ruthenium silicide (RuSi) (Pm-3m), beryllium diffusion by exchange with a vacancy, Si sublattice, paired with V_Si, rich limits at the elemental references or the onset of spontaneous vacancy formation, other compounds not considered
functional: r2SCAN
remark: this method missed its lab check; may not be converged with the cell's size; diffusion in real samples may be far faster
activation energy of diffusion with equilibrium vacancies (Ru-rich): 2.40 eV
activation energy of diffusion with equilibrium vacancies (Si-rich): 2.67 eV

NiAl (Pm-3m), La migration by the vacancy mechanism, on Al's site, paired with a vacancy of Al, rich limits set by the pure elements or spontaneous vacancies, ignoring other compounds
functional: r2SCAN
remark: this method missed its lab check; diffusion in real samples may be far faster
activation energy of diffusion with equilibrium vacancies (Ni-rich): 2.24 eV
activation energy of diffusion with equilibrium vacancies (Al-rich): 3.29 eV

W (Pm-3n), molybdenum diffusion by exchange with a vacancy, occupying the W lattice site, associated with a missing W atom
functional: RPBE on r2SCAN geometries
remark: the same calculation in r2SCAN missed its lab check on differences between solutes
activation energy of diffusion with equilibrium vacancies: 6.19 eV
activation energy of diffusion at a fixed vacancy concentration: 2.72 eV

MoP (P-6m2), Ni migration by the vacancy mechanism, on Mo's site, paired with a vacancy of Mo, rich limits set by the pure elements or spontaneous vacancies, ignoring other compounds
functional: PBEsol on r2SCAN geometries
remark: the same calculation in r2SCAN missed its lab check; diffusion in real samples may be far faster
activation energy of diffusion with equilibrium vacancies (Mo-rich): 6.14 eV
activation energy of diffusion with equilibrium vacancies (P-rich): 4.61 eV

tantalum carbide (Ta2C) (P-3m1), zinc diffusion by exchange with a vacancy, Ta sublattice, paired with V_Ta, rich limits at the elemental references or the onset of spontaneous vacancy formation, other compounds not considered
functional: r2SCAN
remark: this method missed its lab check; diffusion in real samples may be far faster
activation energy of diffusion with equilibrium vacancies (Ta-rich): 8.28 eV
activation energy of diffusion with equilibrium vacancies (C-rich): 7.19 eV

intermetallic AuAl2 (Fm-3m), cobalt diffusion by exchange with a vacancy, Al sublattice, paired with V_Al, rich limits at the elemental references or the onset of spontaneous vacancy formation, other compounds not considered
functional: RPBE on r2SCAN geometries
remark: the same calculation in r2SCAN missed its lab check; diffusion in real samples may be far faster
activation energy of diffusion with equilibrium vacancies (Au-rich): 1.44 eV
activation energy of diffusion with equilibrium vacancies (Al-rich): 2.06 eV

titanium silicide (TiSi2) (Cmcm), silver diffusion by exchange with a vacancy, substituting for Ti, with an Ti vacancy partner, cell setting a < c < b, rich conditions bounded by the elemental phases or by spontaneous vacancy formation, other compounds neglected
functional: RPBE on r2SCAN geometries
remark: the same calculation in r2SCAN missed its lab check; an upper bound; diffusion in real samples may be far faster
activation energy of diffusion with equilibrium vacancies (Ti-rich): 6.14 eV
activation energy of diffusion with equilibrium vacancies (Si-rich): 4.76 eV

Hf (P63/mmc), iridium diffusion by exchange with a vacancy, occupying the Hf lattice site, associated with a missing Hf atom
functional: optB86b-vdW on r2SCAN geometries
remark: the same calculation in r2SCAN missed its lab check on differences between solutes
activation energy of diffusion with equilibrium vacancies: 3.08 eV
activation energy of diffusion at a fixed vacancy concentration: 0.76 eV

intermetallic RuAl (Pm-3m), chromium diffusion by exchange with a vacancy, Al sublattice, paired with V_Al, rich limits at the elemental references or the onset of spontaneous vacancy formation, other compounds not considered
functional: RPBE on r2SCAN geometries
remark: the same calculation in r2SCAN missed its lab check; the vacancy wasn't relaxed in its final electronic state; diffusion in real samples may be far faster
activation energy of diffusion with equilibrium vacancies (Ru-rich): 5.48 eV
activation energy of diffusion with equilibrium vacancies (Al-rich): 6.75 eV

titanium aluminum carbide (Ti2AlC) (P63/mmc), hafnium diffusion by exchange with a vacancy, occupying the Al lattice site, associated with a missing Al atom
functional: r2SCAN
remark: this method missed its lab check; an upper bound; diffusion in real samples may be far faster
activation energy of diffusion with equilibrium vacancies (against bulk Al): 4.07 eV

Au (Fm-3m), silver diffusion by exchange with a vacancy, occupying the Au lattice site, associated with a missing Au atom
functional: RPBE on r2SCAN geometries
remark: the same calculation in r2SCAN missed its lab check on differences between solutes
activation energy of diffusion with equilibrium vacancies: 0.79 eV
activation energy of diffusion at a fixed vacancy concentration: 0.50 eV

hafnium boride (HfB2) (P6/mmm), manganese diffusion by exchange with a vacancy, Hf sublattice, paired with V_Hf, rich limits at the elemental references or the onset of spontaneous vacancy formation, other compounds not considered
functional: PBEsol on r2SCAN geometries
remark: the same calculation in r2SCAN missed its lab check; may not be converged with the cell's size; diffusion in real samples may be far faster
activation energy of diffusion with equilibrium vacancies (Hf-rich): 10.54 eV
activation energy of diffusion with equilibrium vacancies (B-rich): 7.31 eV

tantalum aluminum carbide (Ta2AlC) (P63/mmc), sodium diffusion by exchange with a vacancy, occupying the Al lattice site, associated with a missing Al atom
functional: PBEsol on r2SCAN geometries
remark: the same calculation in r2SCAN missed its lab check; diffusion in real samples may be far faster
activation energy of diffusion with equilibrium vacancies (against bulk Al): 3.96 eV

intermetallic Ni2Al3 (P-3m1), hafnium diffusion by exchange with a vacancy, initial Hf substitution on the Ni sublattice with an Ni vacancy, most stable pair places Hf on an Al site, chemical-potential bounds set by the pure elements or zero vacancy formation energy, no other compounds considered
functional: optB86b-vdW on r2SCAN geometries
remark: the same calculation in r2SCAN missed its lab check; may not be converged with the cell's size; an upper bound; diffusion in real samples may be far faster
activation energy of diffusion with equilibrium vacancies (Ni-rich): 2.56 eV
activation energy of diffusion with equilibrium vacancies (Al-rich): 1.01 eV

tantalum carbide (TaC) (Fm-3m), osmium diffusion by exchange with a vacancy, C sublattice, paired with V_C, rich limits at the elemental references or the onset of spontaneous vacancy formation, other compounds not considered
functional: r2SCAN
remark: this method missed its lab check; diffusion in real samples may be far faster
activation energy of diffusion with equilibrium vacancies (Ta-rich): 2.59 eV
activation energy of diffusion with equilibrium vacancies (C-rich): 3.22 eV

tungsten carbide (W2C) (P-31m), bismuth diffusion by exchange with a vacancy, W sublattice, paired with V_W, rich limits at the elemental references or the onset of spontaneous vacancy formation, other compounds not considered
functional: r2SCAN
remark: this method missed its lab check; diffusion in real samples may be far faster
activation energy of diffusion with equilibrium vacancies (W-rich): 3.28 eV
activation energy of diffusion with equilibrium vacancies (C-rich): 3.24 eV